Simulation summary

1. BaZnSeTe (space group R3m): HSE06@PBE computed smallest direct gap 1.733 eV
2. LaTiTaO₆ (space group No. 33), biaxial ε_∥ = -2.25%, (001) plane: DFT-PBE computed smallest direct gap 3.094 eV